Simulation summary

- C2CrTa (space group P4/mmm): MACE-MPA-0 (machine-learned potential) elastic stiffness coefficient c44 127.5 GPa, VRH Poisson's ratio 0.277, polycrystalline P-wave velocity 6.805 km/s, aggregate shear-wave velocity VS 3.783 km/s, Debye temperature from elastic constants 582.0 K